Calculated properties

r2SCAN-D4//ωB97X-D3(BJ) predicts that the gas-phase reaction of PtF<sub>6</sub> with CH<sub>3</sub>CH(CH<sub>3</sub>)OH to form Pt(CH<sub>3</sub>CH(CH<sub>3</sub>)O)F<sub>5</sub> by proton transfer and HF elimination (remark: the same calculation in ωB97M-V missed its lab check on transition metals' reaction enthalpies; a species has a lower, rearranged form; strong spin-orbit coupling is left out) has an enthalpy change of the reaction at 298 K of -125.7 kJ/mol.
r2SCAN-D4//ωB97X-D3(BJ) gives the gas-phase silylation reaction SnCl<sub>2</sub> + SiH<sub>2</sub>Cl<sub>2</sub> → Sn(SiHCl<sub>2</sub>)Cl + HCl (remark: not checked against measurements) an enthalpy change of the reaction at 298 K of 130.9 kJ/mol.
PBE0-D3(BJ)//ωB97X-D3(BJ) predicts that the bimolecular gas-phase exchange RhCl(PF3)2 + SiH2I2 → RhI(PF3)2 + SiH2ClI (remark: not checked against measurements) has an enthalpy change of the reaction at 298 K of -45.8 kJ/mol.
PBE0-D3(BJ)//ωB97X-D3(BJ) predicts that the formation of MoO(CH<sub>2</sub>CHCHCH<sub>2</sub>)<sub>2</sub> and N<sub>2</sub> from Mo(CH<sub>2</sub>CHCHCH<sub>2</sub>)<sub>2</sub> and N<sub>2</sub>O by gas-phase O-atom transfer (remark: the same calculation in ωB97M-V missed its lab check on transition metals' reaction enthalpies) has an enthalpy change of the reaction at 298 K of -371.4 kJ/mol.
CCSD(T)//ωB97X-D3(BJ) predicts that SiH<sub>2</sub>I<sub>2</sub> + SiCl<sub>3</sub> → SiH<sub>2</sub>I + SiCl<sub>3</sub>I (abstraction, gas phase) has an enthalpy change of the reaction at 298 K of -3.2 kJ/mol.
PBE0-D3(BJ)//ωB97X-D3(BJ) predicts that the gas-phase proton-transfer reaction HfCl<sub>4</sub> + PH<sub>3</sub> → Hf(PH<sub>2</sub>)Cl<sub>3</sub> + HCl (remark: the same calculation in ωB97M-V missed its lab check on transition metals' reaction enthalpies) has an enthalpy change of the reaction at 298 K of 137.0 kJ/mol.
CCSD(T)//ωB97X-D3(BJ) gives the gas-phase protolysis Ti(NH2)Cl3 + NH3 → Ti(NH2)2Cl2 + HCl (remark: the same calculation in ωB97M-V missed its lab check on transition metals' reaction enthalpies) an enthalpy change of the reaction at 298 K of 64.4 kJ/mol.
r2SCAN-D4//ωB97X-D3(BJ) predicts that the gas-phase ligand exchange GeH2(CH3)2 + Al(CH3)3 → GeH(CH3)3 + AlH(CH3)2 (remark: not checked against measurements) has an enthalpy change of the reaction at 298 K of 14.8 kJ/mol.
r2SCAN-D4//ωB97X-D3(BJ) gives the gas-phase oxidative addition Pt(CH3)2(CO)2 + CH4 → PtH(CH3)3(CO)2 (remark: the same calculation in ωB97M-V missed its lab check on transition metals' reaction enthalpies; the path may end in a higher isomer of the product) an enthalpy change of the reaction at 298 K of 134.2 kJ/mol.
PBE0-D3(BJ)//ωB97X-D3(BJ) gives the gas-phase formation of MoH<sub>2</sub>Cl<sub>2</sub> and AlH<sub>2</sub>Cl from MoHCl<sub>3</sub> and AlH<sub>3</sub> via ligand exchange (remark: not checked against measurements) an enthalpy change of the reaction at 298 K of -19.0 kJ/mol.
PBE0-D3(BJ)//ωB97X-D3(BJ) gives the gas-phase oxygen transfer RhCl(PF3)2 + N2O → RhOCl(PF3)2 + N2 (remark: the same calculation in ωB97M-V missed its lab check on transition metals' reaction enthalpies; a species has a lower, rearranged form) an enthalpy change of the reaction at 298 K of -36.0 kJ/mol.
ωB97M-V//ωB97X-D3(BJ) predicts that the gas-phase ligand exchange Ni(tmeda)Cl2 + Al(CH3)3 → Ni(tmeda)(CH3)Cl + Al(CH3)2Cl (tmeda: tetramethylethylenediamine) (remark: not checked against measurements; a ground state's spin is unsure) has an enthalpy change of the reaction at 298 K of 25.7 kJ/mol, a reaction Gibbs energy Δ<sub>r</sub>G at 100 °C and 1 bar of 22.1 kJ/mol, a reaction Gibbs energy Δ<sub>r</sub>G at 200 °C and 1 bar of 20.7 kJ/mol, a reaction Gibbs energy Δ<sub>r</sub>G at 300 °C and 1 bar of 19.2 kJ/mol and a reaction Gibbs energy Δ<sub>r</sub>G at 400 °C and 1 bar of 17.6 kJ/mol.
ωB97M-V//ωB97X-D3(BJ) predicts that the gas-phase proton-transfer reaction Si(OCH<sub>3</sub>)<sub>4</sub> + HCOOH → Si(OCH<sub>3</sub>)<sub>3</sub>(OCHO) + CH<sub>3</sub>OH has an enthalpy change of the reaction at 298 K of 14.8 kJ/mol, a reaction Gibbs energy Δ<sub>r</sub>G at 100 °C and 1 bar of 12.7 kJ/mol, a reaction Gibbs energy Δ<sub>r</sub>G at 200 °C and 1 bar of 11.7 kJ/mol, a reaction Gibbs energy Δ<sub>r</sub>G at 300 °C and 1 bar of 10.6 kJ/mol and a reaction Gibbs energy Δ<sub>r</sub>G at 400 °C and 1 bar of 9.4 kJ/mol.
CCSD(T)//ωB97X-D3(BJ) predicts that the gas-phase proton-transfer reaction Ti(OH)<sub>2</sub>Br<sub>2</sub> + H<sub>2</sub>O → Ti(OH)<sub>3</sub>Br + HBr (remark: the same calculation in ωB97M-V missed its lab check on transition metals' reaction enthalpies) has an enthalpy change of the reaction at 298 K of 22.8 kJ/mol.
PBE0-D3(BJ)//ωB97X-D3(BJ) (ωB97X-V for some structures) predicts that the gas-phase silylation Ru(Me-amd)2(CO)2 + SiH2Cl2 → Ru(Me-amd)(SiHCl2)(CO)2 + HMe-amd (HMe-amd: N,N'-dimethylacetamidine, Me-amd: N,N'-dimethylacetamidinate) (remark: not checked against measurements) has an enthalpy change of the reaction at 298 K of -34.1 kJ/mol.
ωB97M-V//ωB97X-D3(BJ) predicts that the gas-phase abstraction Rh(C2H4)2(acac) + Cl → Rh(CH3C(O)CHC(CH2)O)(C2H4)2 + HCl (acac: acetylacetonate) (remark: this method missed its lab check on transition metals' reaction enthalpies) has an enthalpy change of the reaction at 298 K of -35.4 kJ/mol, a reaction Gibbs energy Δ<sub>r</sub>G at 100 °C and 1 bar of -44.6 kJ/mol, a reaction Gibbs energy Δ<sub>r</sub>G at 200 °C and 1 bar of -47.6 kJ/mol, a reaction Gibbs energy Δ<sub>r</sub>G at 300 °C and 1 bar of -50.7 kJ/mol and a reaction Gibbs energy Δ<sub>r</sub>G at 400 °C and 1 bar of -53.8 kJ/mol.
r2SCAN-D4//ωB97X-D3(BJ) predicts that the protolytic elimination of HBr from WBr4I + HI to form WBr3I2 in the gas phase (remark: the same calculation in ωB97M-V missed its lab check on transition metals' reaction enthalpies; strong spin-orbit coupling is left out) has an enthalpy change of the reaction at 298 K of 6.6 kJ/mol.
r2SCAN-D4//ωB97X-D3(BJ) gives the gas-phase formation of TaH<sub>4</sub>Cl and AlH<sub>2</sub>Cl from TaH<sub>3</sub>Cl<sub>2</sub> and AlH<sub>3</sub> via ligand exchange (remark: not checked against measurements) an enthalpy change of the reaction at 298 K of 48.4 kJ/mol.
r2SCAN-D4//ωB97X-D3(BJ) gives the gas-phase silylation reaction Al(CH<sub>3</sub>)<sub>2</sub>Cl + Si<sub>2</sub>Cl<sub>6</sub> → Al(SiCl<sub>3</sub>)(CH<sub>3</sub>)Cl + SiCl<sub>3</sub>CH<sub>3</sub> (remark: not checked against measurements) an enthalpy change of the reaction at 298 K of -20.9 kJ/mol.
r2SCAN-D4//ωB97X-D3(BJ) gives the gas-phase ligand exchange RuOF4 + GeH4 → RuH(O)F3 + GeH3F (remark: not checked against measurements; a species has a lower, rearranged form) an enthalpy change of the reaction at 298 K of -64.5 kJ/mol.
CCSD(T)//ωB97X-D3(BJ) predicts that the gas-phase addition CrO2Cl2 + BCl3 → CrO(BCl2O)Cl3 (remark: not checked against measurements) has an enthalpy change of the reaction at 298 K of 68.1 kJ/mol.
PW6B95-D3(BJ)//ωB97X-D3(BJ) predicts that the gas-phase abstraction Al(N(CH3)2)3 + O → Al(CH3NCH2)(N(CH3)2)2 + OH has an enthalpy change of the reaction at 298 K of -54.5 kJ/mol.
r2SCAN-D4//ωB97X-D3(BJ) gives the gas-phase formation of Pt(CH<sub>3</sub>)F<sub>5</sub> and In(CH<sub>3</sub>)<sub>2</sub>F from PtF<sub>6</sub> and In(CH<sub>3</sub>)<sub>3</sub> via ligand exchange (remark: not checked against measurements; a species has a lower, rearranged form; strong spin-orbit coupling is left out; a species is a high-lying triplet, not what would really form) an enthalpy change of the reaction at 298 K of -197.3 kJ/mol.
r2SCAN-D4//ωB97X-D3(BJ) predicts that the gas-phase protolysis SiH(N(CH3)2)(OCH3)2 + CH3OH → Si(N(CH3)2)(OCH3)3 + H2 has an enthalpy change of the reaction at 298 K of -115.9 kJ/mol.